Formula & Symmetry & Case & Functional & Remark & Result \\
\hline
transition state of the gas-phase protolysis MoCp2Cl2 + HCOOH → Mo(HCOO)CpCl2 + CpH & - & on the S = 1 surface & ωB97X-D3(BJ) & - & Mo···C separation in the bond undergoing cleavage 2.38 Å; Mayer bond order of the scissile molybdenum–carbon bond 0.89; H···O separation in the bond undergoing cleavage 1.26 Å; Mayer bond order of the scissile hydrogen–oxygen bond 0.43; length of the developing molybdenum–oxygen bond 2.08 Å; Mayer bond order of the forming Mo-O bond 0.48 \\
vitreous Zn₂SiO₄ & - & reaction Zn-O + H2 → Zn-H + H-O of one molecule with one Zn-O bond, representative Zn–O bond of 2.07 Å, attacked Zn 5-coordinated by O, leaving O bonded to 1 Si and 3 Zn at 96°, 117° and 121° to the bond, transition state & r2SCAN+rVV10 & a learned potential made the glass; reducing the cations instead may be far more favourable; a higher saddle may lie on the way & Bader charge on Zn at the site of attack 1.15 e; leaving O Bader charge -1.44 e; Bader charge of the molecule-derived attacking H -0.41 e; QTAIM charge of the transferred H atom 0.59 e \\
wurtzite AlN & P63mc & S on N's site next to S on N's site, charge -1, spin 1/2, about Cs symmetry, nucleus: Al with 4 N at 1.89 to 1.91 Å, 2.64 Å from the atom with the most spin, mean of 2 alike & PBEsol on HSE06 geometries & the isotropic part lacks core polarization & isotropic component of the aluminum-27 hyperfine interaction 13.9 MHz; axial part b of the aluminum-27 hyperfine interaction (A∥ = A_iso + 2b) 7.89 MHz \\
amorphous In-Ga-Zn oxide (In:Ga:Zn = 3:1:2) & - & O atom (neighbours In at 2.05 Å (which has 5 O), In at 2.09 Å (6 O), In at 2.13 Å (6 O); 2.41 Å from the defect) at interstitial H (charge -1; as H on metal; nearest metals Zn at 1.7 Å, In at 1.9 Å, In at 2.2 Å, In at 2.8 Å and In at 3.2 Å) & r2SCAN & not checked against measurements; a learned potential made the glass; usually not the lowest form at this charge; without the cell's charged background, about 0.2 eV higher per unit of positive charge; with the core hole its sign may differ & O 1s binding energy shift in the initial-state approximation, relative to the O mean in the pristine film -0.46 eV; defect-induced initial-state shift in the O 1s binding energy of the same atom -0.42 eV \\
the gas-phase dissociative ionization e⁻ + YCl3(NMe3) → YCl2(NMe3)⁺ + Cl + 2 e⁻ & - & - & ωB97M-V//ωB97X-D3(BJ) & not checked against measurements & thermodynamic energy threshold E_thr at 0 K 11.12 eV \\
Ir(111), with a quarter layer of O in fcc hollows (2×2) & - & band of the antisymmetric C-H stretch of CH2 bonded to C and Ir (one mode per cell) at the reacting site after the step Ru(EtCp)2 → C14H17Ru* + H* (Ru(EtCp)2 dissociates at a C-H bond of an ethyl's CH3), 1.0 nm² cell & r2SCAN+rVV10 & the product may have lower forms & ⟨d⟩ of the stretching bonds 1.095 Å; Cartesian harmonic force constant k coupling the two atoms along their bond 29.4 eV/Å² \\
polar orthorhombic (Pca21) HfO2 with Mg on 3.12% of the cation sites and W on 3.12% of the cation sites & - & stress-free, one quasi-random Hf30MgWO64 cell, single domain, axis 1 the long one and 3 along the polarization as counted from fluorite & r2SCAN+rVV10 & - & clamped-ion piezoelectric constant e33 0.61 C/m2; e33, ionic part -2.05 C/m2; clamped-ion elastic stiffness C33 455 GPa \\
Ag & #225 & freestanding 1.19 nm thick membrane with (111) surface orientation, made, 5 atomic planes, ordered array of 6.9 Cl adatoms per nm² on the upper surface, at 300 K, current flow in the [10-1] direction & PBEsol on rescaled r2SCAN geometries & not checked against measurements; the adsorbed atoms are so close that they probably repel and overlap & ballistic conductance normalised to width 9.96 G₀/nm; area-specific ballistic conductance G_bal/A 0.659 ×10¹⁵ S/m²; ballistic conductance per unit area relative to bulk 0.713; conductivity relative to bulk at the same constant relaxation time 0.485; ballistic conductance relative to the clean film along the same crystal direction 0.708 \\
I/Ge(100), coverage 4.7 I nm⁻², adsorbed on the clean p(2×2) buckled-dimer reconstruction & - & reaction HI(g) → I(surface) + 1/2 H2(g), in-plane supercell area: 1.28 nm2 & rev-vdW-DF2//r2SCAN+rVV10 & r2SCAN+rVV10 missed its lab check on metals & mean differential reaction energy over the range from zero to this coverage -1.41 eV \\
H₃PO₄-mediated aqueous cleavage of the Si-O bond of Si(OH)₂-O in a Si(OH)₂O(SiH₂O)₃ ring cluster for SiO₂, with H₃O⁺ & - & 3 additional explicit water molecules, 1 M preassociated etchant, associative pathway & LC-ωPBE-D3(BJ)/SMD//B3LYP-D4 & this method missed its lab check & Gibbs free energy of association of the separated reactants into the reactant complex at 25 °C 29.7 kJ/mol; ΔG at 25 °C from the separated reactants to the first transition state (Si–O bond formation with hydrogen transfer) 61.4 kJ/mol; G_rel of the 1st intermediate (adduct, T = 25 °C, referenced to separated reactants) 45.0 kJ/mol; relative Gibbs energy of the adduct INT2 (25 °C, separated reactants as zero) 58.1 kJ/mol; ΔG of TS3 vs. separated reactants (Si-O bond breaking, 2 H transfers, 25 °C) 63.4 kJ/mol; ΔGPC relative to isolated reactants (T = 25 °C) 35.7 kJ/mol \\
wurtzite GaN & - & V_Ga–Fe_Ga center, spin state with total moment 6 μB for defect charge -2 and 5 μB for defect charge -3, metastable form of the defect at charge -3 & HSE06 & the spin is unsure & total mass-weighted distortion ΔQ (-2/-3) 1.66 amu^½ Å; largest atom displacement on changing charge state, -2/-3 0.10 Å \\
bare rutile TiO₂(110) & - & ordered monolayer of the phosphonic acid C2H7O3P (R-PO(OH)2 → RPO3H* + H*, R = ethyl, H* on a surface anion), packing density 3.49 molecules/nm², 2 per supercell & optB88-vdW on rev-vdW-DF2 geometries & this kind of calculation missed its lab check; sensitive to the slab's thickness; such changes were mostly too negative; protons moved, so the layer isn't quite the equation's product & work function shift ΔΦ on coating (vacuum-level step, excluding band bending) -1.63 eV \\
4H-SiC & P63mc & Nb on Si's site, 4H polytype, quasi-cubic (k) Si site, charge -1, 2 unpaired electrons, no free-carrier scattering, averaged over directions & r2SCAN + T-matrix and Boltzmann transport & this method missed its lab check on dopants that give free carriers; the defect's scattering is probably a little low; leaves out scattering by the defect's spin or reorientation; rough, as it's largely extrapolated to long waves; rough, as its electronic state depends on the k-points & phonon heat conductivity for 1 × 10²¹ defects per cubic centimeter at room temperature 59.5 W/(m K) \\
fcc Rh Σ9 (221)[1-10] symmetrical tilt grain boundary containing Mg & - & solute coverage of 1.15 nm⁻² & RPBE & the same calculation in r2SCAN missed its lab check & strongest-binding-site segregation energy, relative to the most stable site in bulk Rh (negative if bound) -0.16 eV \\
NH-terminated TiN(111) (1 ML of NH on the sites of the next N layer) & - & C atom (in C4H12NSi; bonded to 3 H and C; one of 2 alike) of the adsorbed product of the step N-H* + SiH2(NEt2)2 → N-SiH2(NEt2)* + HNEt2, adsorption density 1.08 nm⁻² & r2SCAN ΔSCF on r2SCAN+rVV10 geometries & its lab check passed, but had no case like this; an idealized termination; the product may have lower forms; the hole is probably overscreened in this small cell; a charge-transfer final state, so the main line may lie higher & C 1s core-level binding energy relative to EF (calibrated against one experimental peak) 286.43 eV \\
indium gallium oxide (amorphous, 3 In per 1 Ga) & - & O atom (neighbours In at 2.07 Å (which has 5 O), In at 2.13 Å (6 O), In at 2.14 Å (5 O)), quenched, defect-free, sample ID 8, 1 eV broadening applied, energy calibrant: measured ZnO peak & r2SCAN with a full core hole & such values missed their lab check; a learned potential made the glass & O K-edge absorption onset at a cross section of 0.25 Mb 531.38 eV; center of gravity of the O K-edge absorption from 528 to 548 eV 538.42 eV; O K-edge XAS peak position (1st of 4 peaks) 533.3 eV; E_peak (O K-edge XAS, 2nd of 4 peaks) 536.5 eV; hν at O K-edge XAS peak 3 of 4 541.0 eV; O K-edge NEXAFS peak position (4th of 4) 544.3 eV \\
bare α-quartz SiO2(0001), closed by siloxane bridges & - & reaction SiH(NMe2)3 → SiH(NMe2)2* + NMe2* (dissociative adsorption), 1.44 nm² cell & r2SCAN+rVV10 & another bond may react more easily; may be largely strain & change in the cell's outward dipole with the products adsorbed, from the surface before the step 0.51 e Å \\
adsorbed SiH₃SiHSiH₃ on iPr-dad-precovered (0.6 nm⁻²) Co/Si-terminated CoSi(100) & - & 1.56 nm² cell, iPr-dad: 1,4-diisopropyl-1,4-diazabutadiene & optB88-vdW//rev-vdW-DF2 & the same calculation in rev-vdW-DF2 missed its lab check on clean surfaces; the clean surface's cell may differ in width & weakening of adsorption relative to the clean surface (positive if weaker) -0.13 eV \\
2H-MoTe₂ & - & Sn_Mo & HSE06 & - & highest thermodynamically stable charge state 1 e \\
In-Ga-Zn oxide (amorphous, 2:3:1 metal atomic ratio) & - & O atom (of a hydroxyl; neighbours Zn at 2.23 Å (which has 5 O), Ga at 2.32 Å (5 O), In at 2.39 Å (6 O), In at 2.45 Å (6 O); H at 0.971 Å; 0.97 Å from the defect) at an O vacancy holding two H (charge +2; as one H on metal and a hydroxyl; the missing O was bonded to 1 In and 2 Ga; nearest metals Ga at 1.9 Å, In at 2.1 Å, Ga at 2.5 Å, In at 3.1 Å and Ga at 3.5 Å) & r2SCAN & not checked against measurements; a learned potential made the glass; without the cell's charged background, about 0.2 eV higher per unit of positive charge; with the core hole its sign may differ & O 1s binding energy shift in the initial-state approximation, relative to the O mean in the pristine film 0.85 eV; defect-induced initial-state shift in the O 1s binding energy of the same atom 1.60 eV \\
baddeleyite-type HfO₂ & - & Hᵢ–W_Hf center, spin state with total moment 2 μB for defect charge +1 and 1 μB for defect charge 0, metastable form of the defect at charge +1 & DD-r2SCAN + one-dimensional multiphonon theory with HSE06 coupling & the carrier changes its orbital on the way; one vibration describes it poorly; the carrier moves to other atoms on the way, and a lower barrier may exist; from an extrapolated curve; other routes probably dominate; near or past the s-wave limit, so it only shows fast capture; such values missed their lab check badly, and real capture can be far faster & direct multiphonon electron capture cross-section at room temperature, charge state +1 2.2e-12 cm² \\
Pd₂Al₃ & #164 & unsupported nanowire of diameter 0.98 nm with its axis along [2-1-10], made, 20 atoms per unit cell, composition Al₁₂Pd₈ & r2SCAN & not checked against measurements & E − E_bulk per atom at 0 K 0.746 eV atom⁻¹; excess energy per unit nominal surface area at 0 K 1.84 J m⁻² \\
C & Fd-3m & Zn on C's site, charge -1, spin 1/2, about C3v symmetry & DD-PBE0 on HSE06 geometries & - & total spin population on the C atoms 0.86 electrons; total spin population on the Zn atoms 0.14 electrons \\
β-Si₃N₄(10-10) with 4.5 NH₂ and 4.5 NH per nm², in which Br has replaced 1.5 NH₂ per nm² & - & in-plane supercell area: 1.32 nm2 & r2SCAN+rVV10 & from a provisional projection & mean Br-Si ICOHP for added Br bonded to 1 Si -5.79 eV; mean ICOBI per Br–Si bond, added Br with 1 Si neighbours 0.77 \\
surface reaction Si₃H₈(a) → SiH₃SiH₂(a) + SiH₃(a) on Si-terminated CoSi₂(111) with Co preadsorbed at 5.4 atoms nm⁻² & - & periodic surface cell of 1.12 square nanometres & harmonic transition-state theory on rev-vdW-DF2 & this method missed its lab check on clean surfaces' barriers; a pose with a barely broken bond is lower; an adsorbed state may be short-lived; it may split as it lands; the program warned about an electronic state; the path may rise further; only an estimate, as no saddle converged & log10 kf(200 °C) in s⁻¹ 9.3; log10 kf(300 °C) in s⁻¹ 9.9; log10 kf(400 °C) in s⁻¹ 10.4 \\
Ir_n (n = 3) on O-precovered Mo(110) (½ ML O in threefold hollows, 2×1 periodicity) & - & lowest energy found, reactions with the surface allowed & RPBE & the same calculation in r2SCAN+rVV10 missed its lab check; may include a change of the surface itself; it reacts with the surface, and a lower structure may well be missing & binding energy per atom relative to isolated adatoms (positive = bound) 0.48 eV \\
vitreous GeS₂ & - & reaction S-S + CH3OH → S-OCH3 + H-S of one molecule with one S-S bond, at one 2.06 Å bond picked for a low product, with the attacked S bonded to 1 S and 1 Ge, and the leaving S to 1 S and 1 Ge at an angle of 95° to the bond & rev-vdW-DF2 on r2SCAN+rVV10 geometries & barely checked against measurements; a learned potential made the glass; probably about 0.2 eV too low, to judge by coupled cluster on molecules; the highest of 2 saddles & ΔE‡ (relative to the separated gas molecule and glass) 2.52 eV; reaction barrier measured from the molecule's most stable state beside the bond 2.88 eV \\
Ge diffusion along the (10-12)[1-210] symmetric tilt grain boundary in hcp Ru & - & - & r2SCAN & this method missed its lab check & solute segregation energy from the preferred site in bulk ruthenium (negative for binding) -0.83 eV \\
gas-phase formation of HfH₂(CH₃O)₂ and AlH₂(CH₃O) from HfH(CH₃O)₃ and AlH₃ via ligand exchange & - & - & ωB97X-D3(BJ) & - & reacting Hf-O bond length in reactant 1 1.92 Å; Mayer's bond order for the reacting hafnium-oxygen bond in the first-listed reactant 1.02; Hirshfeld charge of Hf in the first reactant 0.79 e; reacting Al-H bond distance in reactant 2 1.59 Å; BO_Mayer(Al–H) of the reacting bond in reactant 2 0.95; q_Hirshfeld(Al) in reactant 2 0.49 e \\
reaction SiH3CH3* → SiH2CH3* + H* on Si-terminated IrSi(011) (axes b < a < c) precovered with 8.9 CH3 per nm² & - & periodic surface cell of 1.57 square nanometres & harmonic transition-state theory on rev-vdW-DF2 & this method missed its lab check on clean surfaces' barriers; the layer has a lower arrangement that the search missed; counts from the reactant's rearranged layer; the top may be too high, as its layer is in a higher form than the reactant's & log10 kb (s⁻¹ per site, unit coverages) at 300 °C -11.6; log10 of the probability of reaction per impinging gas molecule at 300 °C, provided the layer does not block it -19.8 \\
initially bare ZrN(100) after substitution of 1.2 N per nm², each by 3 Cl & - & in-plane supercell area: 0.84 nm2 & r2SCAN+rVV10 & from a provisional projection & mean Cl-Zr ICOHP for added Cl bonded to 1 Zr -4.78 eV; mean ICOBI per Cl–Zr bond, added Cl with 1 Zr neighbours 0.80 \\
gaseous InMe3(PMe3) & - & name: trimethyl(trimethylphosphine)indium & binary-encounter-Bethe (BEB) theory on G0W0 levels//ωB97X-D3(BJ) & not checked against measurements & ionization rate constant Kiz for Maxwellian electrons at Te = 2 eV 1.1e-15 m³/s; ionization rate constant Kiz for Maxwellian electrons at Te = 3 eV 7.5e-15 m³/s; ionization rate constant Kiz for Maxwellian electrons at Te = 5 eV 4.4e-14 m³/s; ionization rate constant Kiz for Maxwellian electrons at Te = 10 eV 2.1e-13 m³/s \\